Calculated properties

Q: What does DFT-r2SCAN give for In4S2SeTe3 in Imm2?
A: The volume is 26.8 Å³/atom.

Q: What does HSE06+D3 give for GeBr3 in R-3?
A: The calculated smallest direct gap is 3.934 eV.

Task: estimate the non-SCC DFTB+LJ (tight binding) result for C8H4N2 in P21/c (remark: doubtful).
Answer: hole mass (harmonic mean over directions) 9.310 m_e

Task: estimate the DFT-HSE06 result for Ge3P4 in P-43m.
Answer: formation energy 0.03 eV/atom

Q: What does DFT-PBEsol give for Mg2Hf2Pt4SbAs3 in C2 (ε_biax = -2.4% in the (001) plane)?
A: The calculated band gap is 0.00 eV.

Q: What does SevenNet-l3i5 (machine-learned potential) give for Pb2Y2ZnW2O12 in R-3 (ε_biax = +1% in the (0001) plane)?
A: The volume is 13.4 Å³/atom.

Task: estimate the DFT-r2SCAN result for La2Pd4Al3Si in P-4m2.
Answer: bulk modulus 108 GPa

Task: estimate the DFT-r2SCAN result for Zr3GeAs in Cmcm.
Answer: density of states within about 0.2 eV of the Fermi level 0.659 states/eV per atom, shear modulus (Hill average) 38.90 GPa, Young's modulus (Hill average) 104.9 GPa, Poisson's ratio (Hill average) 0.348, longitudinal speed of sound in a polycrystal 5.036 km/s and transverse speed of sound in a polycrystal 2.428 km/s

Q: What does DFT-r2SCAN give for Ti8Ru3Cu5 in P4mm?
A: The volume is 14.4 Å³/atom.

Task: estimate the DFT-r2SCAN result for LaZn2GeP in Cmcm.
Answer: calculated band gap 0.00 eV

Q: What does DFT-HSE06 give for InAl3As2P2 in P3m1 (-1.5% uniaxial strain along [11-20])?
A: The volume is 22.7 Å³/atom.

Task: estimate the DFT-r2SCAN result for MnAu5Sb in P4/mmm.
Answer: formation energy -0.07 eV/atom